{"formula": "MoO2Br2* dissociation to MoOBr2* + O* over O-precovered (12.1 nm⁻²), Si-terminated tetragonal MoSi2(112)", "case": "1.24 nm² cell", "xc": "RPBE//rev-vdW-DF2", "remark": "the layer has a lower arrangement that the search missed; the surface itself rearranges; may include a further rebuilding of the surface; only an estimate, as no saddle converged; it binds differently on the clean surface", "change in transition-state energy from the clean surface, with both energies relative to the gas [eV]": 1.99}
{"formula": "reaction SiH3N(CH3)2* → N(CH3)2* + SiH3* on Si-terminated PtSi(011) (axes b < a < c) precovered with 3.8 N(CH3)2 per nm²", "case": "1.58 nm² cell", "xc": "RPBE//rev-vdW-DF2", "remark": "it binds differently on the clean surface", "change in transition-state energy from the clean surface, with both energies relative to the gas [eV]": 1.83}
{"formula": "elementary step HCOOH* → HCO* + OH* on Rh(111) at an F precoverage of 9.9 nm⁻²", "case": "1.01 nm² cell", "xc": "rev-vdW-DF2", "remark": "this method missed its lab check on clean surfaces' barriers; the layer rearranges into a higher form than its reference, and a lower one may exist; the clean surface's value is doubtful", "change in transition-state energy from the clean surface, with both energies relative to the gas [eV]": 0.75}
{"formula": "CH3CH2OH* → CH2CH2OH* + H* step on the (0001) facet of Ru precovered with 1.3 DMPD per nm²", "case": "1.59 nm² cell, dmpd: 2,4-dimethylpentadienyl", "xc": "r²SCAN+rVV10//rev-vdW-DF2", "remark": "the same calculation in rev-vdW-DF2 missed its lab check on clean surfaces' barriers; the clean surface's cell may differ in width", "change in transition-state energy from the clean surface, with both energies relative to the gas [eV]": 0.21}
{"formula": "elementary step MoOF4* → MoOF3* + F* on Si-covered Mo(110) with 10.7 preadsorbed Si atoms per nm²", "case": "1.12 nm² cell", "xc": "RPBE//rev-vdW-DF2", "remark": "it binds differently on the clean surface", "change in transition-state energy from the clean surface, with both energies relative to the gas [eV]": 1.55}
{"formula": "dissociation of adsorbed Si3H8 into adsorbed SiH3SiH2 and SiH3 on the Ni/Si-terminated NiSi(111) surface bearing 1.9 cyclopentadienyl (Cp) per nm²", "case": "1.54 nm² cell", "xc": "RPBE//rev-vdW-DF2", "remark": "the clean surface's cell may differ in width", "change in transition-state energy from the clean surface, with both energies relative to the gas [eV]": 0.26}
{"formula": "H2O2(ads) → OOH(ads) + H(ads) on Ir(111) at a CO precoverage of 7.8 nm⁻²", "case": "1.03 nm² cell", "xc": "r²SCAN+rVV10//rev-vdW-DF2", "remark": "the same calculation in rev-vdW-DF2 missed its lab check on clean surfaces' barriers; the layer rearranges into a higher form than its reference, and a lower one may exist; it binds differently on the clean surface", "change in transition-state energy from the clean surface, with both energies relative to the gas [eV]": 0.24}
{"formula": "reaction Cu(hfac)(cod)* → Cu(cyclo[CH2CH2CHCHCH2CHCHCH])(hfac)* + H* on Al-terminated θ-CuAl2(001) precovered with 21.9 Cu per nm²", "case": "1.83 nm² cell, cod: 1,5-cyclooctadiene, hfac: hexafluoroacetylacetonate", "xc": "RPBE//rev-vdW-DF2", "remark": "the barrier may be far too high, as the path may not begin at the reactant's lowest pose; counts from the reactant's rearranged layer; the top may be too high, as its layer is in a higher form than the reactant's; the layer is metastable; it binds differently on the clean surface", "change in transition-state energy from the clean surface, with both energies relative to the gas [eV]": 0.93}